Simulation summary

According to DFT-PBEsol, GeHfO4 (F-43m) has a Voigt–Reuss–Hill shear modulus of 17.95 GPa, a polycrystalline Young's modulus (Hill) of 50.87 GPa, a second-order elastic constant C11 of 117.6 GPa, a second-order elastic constant C12 of 94.36 GPa, a second-order elastic constant C44 of 24.01 GPa and an isotropic Poisson ratio (VRH) of 0.417.
According to DFT (LDA), a 2D form of GeSSe has an electron work function of 5.83 eV.